{"formula": "Pb3Se2Te", "sg": "Immm, no. 71", "xc": "PBE", "volume [A^3/atom]": 31.8}
{"formula": "BN", "sg": "P-6m2", "case": "sheet, 4 layers", "xc": "r²SCAN+rVV10", "remark": "doubtful", "valence band maximum below the vacuum level [eV]": 6.09}